Simulation summary

DFT (r2SCAN) gives CePt8 (P-31m) a calculated density of 19.09 g/cc, a decomposition energy (negative if stable) of 107 meV per atom, a cohesive energy per atom of 5.91 eV per atom and a total density of states (TDOS) at EF of 1.02 per eV per atom.
r²SCAN+rVV10 gives CsBe6Si9P15 (Cm, monoclinic) a calculated density of 2.67 g/cc, a decomposition energy (negative if stable) of 13 meV per atom and a cohesive energy per atom of 4.32 eV per atom.
DFT (r2SCAN) predicts that SrLaPt2 (Amm2, orthorhombic) has a calculated density of 9.97 g/cc, a decomposition energy (negative if stable) of 34 meV per atom, a cohesive energy per atom of 5.35 eV per atom and a total density of states (TDOS) at EF of 0.54 per eV per atom.
DFT (r2SCAN) gives NiGe2 (Fm-3m, cubic) a calculated density of 7.39 g/cc, a decomposition energy (negative if stable) of 63 meV per atom, a cohesive energy per atom of 4.25 eV per atom and a total density of states (TDOS) at EF of 0.34 per eV per atom.